crystal & space group & system & theory & remark & result \\
\hline
ordered Mg$_{0.4}$Hg$_{0.4}$Zn$_{0.2}$S & Cm & substitutional As on the S site (next to 2 Hg, 1 Mg and 1 Zn), substituted fraction x = 1/15 & DFT (r2SCAN) & - & a-axis lattice constant 13.43 Å; lattice parameter b 3.996 Å; cell parameter along the c axis 9.945 Å; average distance from the dopant site to its 4 nearest neighbors 2.521 Å; per-atom volume change ΔV/V$_0$ 0.834 % \\
Sc$_2$In$_{10}$CN$_{11}$ & P1 & - & DFT (r2SCAN) & - & a-axis lattice constant 6.713 Å; lattice parameter b 6.714 Å; cell parameter along the c axis 9.415 Å \\
Ta$_2$VFe$_3$ & R$\bar{3}$m & substitutional W on the vanadium site, substituted fraction x = 1/4 & DFT (r2SCAN) & doubtful & a-axis lattice constant 4.915 Å; cell parameter along the c axis 11.99 Å; average distance from the dopant site to its 6 nearest neighbors 2.492 Å; per-atom volume change ΔV/V$_0$ 1.192 % \\
Sr2Pt3Ga4Sn & P-4m2 & Ca substituting for Sr, 1 in 8 & DFT (r2SCAN) & - & a-axis lattice constant 4.345 Å; cell parameter along the c axis 10.89 Å; average distance from the dopant site to its 16 nearest neighbors 3.378 Å; per-atom volume change ΔV/V$_0$ -0.630 % \\
Heusler SnPd2Dy & - & Ga_{Sn}, 1 in 8 & DFT (PBEsol) & - & a-axis lattice constant 6.671 Å; average distance from the dopant site to its 8 nearest neighbors 2.803 Å; per-atom volume change ΔV/V$_0$ -0.821 % \\
CrIr$_2$ & - & (001) slab, ~8 Å slab cut parallel to the {0001} planes of the hexagonal parent structure & DFT (PBEsol) & - & a-axis lattice constant 2.681 Å; lattice parameter b 13.86 Å; mean nearest-neighbor separation 2.540 Å; out-of-plane distance between the outermost atoms 6.382 Å \\
HfFe$_2$Ge & Fm$\bar{3}$m & - & DFT (r2SCAN) & - & a-axis lattice constant 5.933 Å \\
spinel GeCu2O4 & I41/amd & Cl substituting for O, 1 in 16 & DFT (r2SCAN) & - & a-axis lattice constant 5.642 Å; cell parameter along the c axis 10.14 Å; average distance from the dopant site to its 3 nearest neighbors 2.284 Å; per-atom volume change ΔV/V$_0$ 6.251 % \\
ScBiSe3 & R3m & - & r²SCAN+D3(BJ) & - & a-axis lattice constant 3.983 Å; cell parameter along the c axis 28.75 Å \\
YGa$_6$AlN$_8$ & P$\bar{4}$2m & - & DFT (r2SCAN) & - & a-axis lattice constant 4.584 Å; cell parameter along the c axis 9.160 Å \\
Ca$_3$Zn$_4$ & Immm & - & DFT (r2SCAN) & - & a-axis lattice constant 4.023 Å; lattice parameter b 4.400 Å; cell parameter along the c axis 19.20 Å; mass density 3.731 g/cc; mean nearest-neighbor separation 2.793 Å; shortest nearest-neighbor distance 2.509 Å \\
Fe$_3$Pt$_2$Pd & P4/mmm & - & DFT (PBEsol) & - & a-axis lattice constant 2.684 Å; cell parameter along the c axis 11.12 Å; mass density 13.77 g/cc; mean nearest-neighbor separation 2.651 Å; shortest nearest-neighbor distance 2.649 Å \\
tetragonal Nb$_4$N$_3$ & - & substitutional Co on the Nb site (5-fold site), substituted fraction x = 1/20 & DFT (r2SCAN) & - & a-axis lattice constant 4.385 Å; cell parameter along the c axis 8.603 Å; average distance from the dopant site to its 5 nearest neighbors 2.276 Å; per-atom volume change ΔV/V$_0$ -0.644 % \\
TaPd$_9$Ga$_2$ & I4/mmm & - & DFT (r2SCAN) & - & a-axis lattice constant 5.520 Å; cell parameter along the c axis 23.39 Å; mass density 11.91 g/cc; mean nearest-neighbor separation 2.724 Å; mean Ga–neighbor distance (12 nearest neighbors) 2.762 Å \\
ordered Cd$_{0.25}$Hg$_{0.75}$S$_{0.5}$Te$_{0.5}$ & R3m & substitutional As on the S site (site 2 of 2), 25% As doping & DFT (r2SCAN) & - & a-axis lattice constant 4.402 Å; cell parameter along the c axis 44.07 Å; average distance from the dopant site to its 4 nearest neighbors 2.615 Å; per-atom volume change ΔV/V$_0$ 0.928 % \\
V$_2$Rh$_3$ & Immm & - & DFT (r2SCAN) & - & a-axis lattice constant 2.729 Å; lattice parameter b 3.556 Å; cell parameter along the c axis 13.95 Å; mass density 10.07 g/cc; mean nearest-neighbor separation 2.579 Å; shortest nearest-neighbor distance 2.553 Å \\